First-principles data

| Compound | Symmetry | Functional | Mean distance d_avg of the 7 nearest atoms from the Pt site [Å] |
|---|---|---|---|
| FePt₃B₄ | Cm | GGA-PBEsol | 2.381 |
| FeCo₂PtB₄ | Pm | GGA-PBEsol | 2.255 |
| PtCoB₂ | P2₁/m | GGA-PBE | 2.358 |